Computed values

[PBE] Bi4Au3Nd3 (I-43d, cubic): cell volume per atom = 27.6 A^3/atom